First-principles data

compound; symmetry; case; method; remark; result; expt.
HfPd2Au; #123; Pd_{Hf}^0 defect, cell size N_atoms = 32; r2SCAN meta-GGA; -; density of states within about 0.4 eV of the Fermi level 0.314 states/eV per atom; -
Hf2ZrS4Se2; Cm; sheet, 1 layer; r²SCAN+D3(BJ); -; electron affinity 5.06 eV; -
BaZnSn2(001) surface; #63; 7.1 Å thin film; PET-MAD-S 1.6 (machine-learned potential); -; surface energy 0.62 J/m²; -
SrPb2Te3(11-20) surface; #164; 9.2 Å thin film; r2SCAN meta-GGA; -; ionization potential 4.79 eV; -
Sr2In2O5; -; (100)-cut slab, thickness t ≈ 14 Å (ordered-cell indices), Pb substitution at the outermost Sr sites; DFT (PBEsol); -; calculated smallest direct gap 2.198 eV; -
TaMo3; C2/m; (100) surface, 4.7 Å film; r2SCAN meta-GGA; -; "mean distance to the nearest neighbour 2.550 Å; distance between the film's outermost nuclei 3.177 Å; shortest distance between two atoms 2.470 Å"; -
CaLa5(110) surface; #123; 5.1 Å thin film; DFT (PBEsol); -; density of states within about 0.2 eV of the Fermi level 1.809 states/eV per atom; -
Tl2SeCl2Br4(101) surface; #87; 11.6 Å thin film; DFT (PBEsol); -; "mean distance to the nearest neighbour 2.651 Å; distance between the film's outermost nuclei 8.953 Å; shortest distance between two atoms 2.376 Å"; -
ZrNb2N3; #187; S_{N} defect (site 1 of 3), 1 out of 24; AM05; doubtful: it includes the strain energy of another functional's geometry; substitution energy 3.24 eV; -
Bi5SbSe2Te7; P1; P substituting for Se (next to 6 Bi), 1 in 4; r²SCAN+D3(BJ); -; "lattice constant a 4.272 Å; lattice constant b 11.39 Å; lattice constant c 11.50 Å; mean distance from the doped site to its 6 nearest neighbours 2.977 Å; change in volume per atom -1.590 %"; -
HfMn6Sn6(10-11) surface; #191; 12.2 Å thin film; AM05; -; work function 4.15 eV; -
Ca3Pd2Ga3Ge; #157; V_{Ga}^0 defect, 27-atom simulation cell, with respect to the elemental phases; DFT (PBEsol); -; formation energy 1.22 eV; -
GaPSSe3; #1; Cl_{S} defect, 1 out of 6; HSE06 hybrid DFT; -; substitution energy 0.23 eV; -
wurtzite zinc monoselenide; #186; Bi_{Se} defect, 1 out of 18; HSE06 hybrid DFT; -; "calculated widest gap near the Fermi level 0.988 eV; net spin moment of the cell 1 μB; largest spin moment on one atom 0.295 μB"; undoped ZnSe (wurtzite, P63mc): band gap = 2.83 eV
Mn2Fe5Co; I4mm; (100) surface, 9.8 Å film; r2SCAN meta-GGA; -; net magnetic moment 2.89 μB per atom; -
BaGdO3; #167; -; HSE06 hybrid DFT; -; net magnetic moment 1.20 μB per atom; -
CuClI; P-1; (100) surface, 12.0 Å film; HSEsol; doubtful: the run may have ended in a false, metastable or unconverged electronic or spin state; density of states within about 0.2 eV of the Fermi level 0.696 states/eV per atom; -
MnGaGe; P4/nmm; Pt substituting for Ga, 1 in 8; BLYP; -; "density of states within about 0.4 eV of the Fermi level 0.515 states/eV per atom; spin polarisation near the Fermi level -20.26 %; net spin moment of the cell 15.27 μB; largest spin moment on one atom 1.978 μB"; -
K3In2Br5; I4/mmm; (110) surface, 9.8 Å film; PET-OMat-S (machine-learned potential); -; surface energy 0.08 J/m²; -
Ti2V3Si4; P21/c; (010) surface, 6.4 Å film; DFT-LDA; -; work function 4.08 eV; -
Zr2VN2(110) surface; #12; 16.4 Å thin film; HSE06 hybrid DFT; -; calculated band gap 0.00 eV; -
In2Al4P5Sb; #8; H_{i}^0 defect, cell size N_atoms = 36; HSE06 hybrid DFT; -; "calculated widest gap near the Fermi level 1.281 eV; calculated gap between filled and empty levels 0.000 eV"; -
β-RbCuC2(110) surface; -; 6.3 Å thin film; DFT (PBEsol); -; electron affinity 2.56 eV; -
SrAu2SnSe2S2; #5; -; MVS; -; hole mass (harmonic mean over directions) 0.465 m_e; -